Calculated properties

optB88-vdW//r²SCAN+rVV10 run on amorphous SiO2 with 4.1 OH per nm², MoCl5 adsorbed on a full inhibitor layer of (tert-butyl)(dimethylamino)dimethylsilane (bound by SiMe2(tBu)(NMe2) + H* → SiC6H15* + C2H7N; 2.1 per nm²), 1.45 nm² cell (remark: not checked against measurements; one patch of a glass that a learned potential made; the slab has a lower form) finished: molecular adsorption energy (negative if bound) = -0.95 eV
ωB97X-D3(BJ) run on gaseous BHF2⁺, doublet, much stretched, cation of: difluoroborane (remark: DFT may falsely share the charge between the ion's pieces) finished: B-H distance = 1.616 Å, shortest B-F distance = 1.255 Å
PBEsol run on wurtzite AlN with 4.17% Li and 8.33% Ti on the cation sublattice, stress-free, one quasi-random Al42Ti4Li2N48 cell (remark: the same calculation in r2SCAN+rVV10 missed its lab check) finished: optical permittivity perpendicular to c = 4.96, optical permittivity along c = 5.28
HISS run on H_i in a-InGaZnO4, mean over sites (remark: a learned potential made the glass; not checked against measurements; only 19 of 64 sites gave a value; in r2SCAN it would probably ionise first at some sites; a larger cell would probably lower r2SCAN's barrier at most sites) finished: lowest single-hop barrier (charge -1, from H on metal to a hydroxyl) = 1.43 eV